Computed values

At the DFT-HSE06 level, neutral Pt_Ru in HfRuPtSi2 (I-4m2) (periodic cell with 45 atoms) shows a N(E) within ~0.4 eV of E_F of 0.276 states/eV per atom. At the DFT-r2SCAN level, VNbCSn (P-3m1) shows a N(E) within ~0.4 eV of E_F of 0.585 states/eV per atom. According to r²SCAN+rVV10, Sc_In in Bi2Te3-type In2Te3 (R-3m) (1 out of 14) has a N(E) within ~0.4 eV of E_F of 0.298 states/eV per atom. At the DFT-HSE06 level, In_Pd (site 2 of 4) in NbPd9Al2 (P4/mmm) (1 out of 36) shows a N(E) within ~0.4 eV of E_F of 0.148 states/eV per atom. At the DFT (LDA) level, Mn_Ni (6-fold site) in Ti4Ni7Ge6 (Im-3m) (1 out of 14) shows a N(E) within ~0.4 eV of E_F of 0.810 states/eV per atom. According to DFT (LDA), a neutral Sb vacancy in La2Pt2SbP (P3m1) (24-atom cell) has a N(E) within ~0.4 eV of E_F of 0.491 states/eV per atom. According to DFT (LDA), Bi_Mo (next to 5 S and 1 Se) in Mo2V2S7Se (P1) (1 out of 4) has a N(E) within ~0.4 eV of E_F of 0.513 states/eV per atom. At the DFT-HSE06 level, neutral V_Pd in Y2Pd2Ga3 (C2/m) (periodic cell with 28 atoms) shows a N(E) within ~0.4 eV of E_F of 0.452 states/eV per atom.